DFT results

optB88-vdW//rev-vdW-DF2 gives the reaction Co(acac)2(g) + Si2H6(g) → CoSi2(s) + CH3CHCHC(CH3)O(g) + CH3CCH(g) + HCHO(g) + CO(g) + 2 H2(g) + H2O(g) (acac: acetylacetonate) (remark: this method missed its lab check, putting depositions too far uphill) a reaction energy (electronic) of 2.41 eV, a reaction free energy at 200 °C with each gas at 1 bar of -1.34 eV, a reaction free energy at 300 °C with each gas at 1 bar of -2.07 eV and a reaction free energy at 400 °C with each gas at 1 bar of -2.79 eV.